Within DFT (PBEsol), rhombohedral As1 B5 P2 Sb2 (space group R3m) is found to have a heat of formation of 0.10 eV/atom.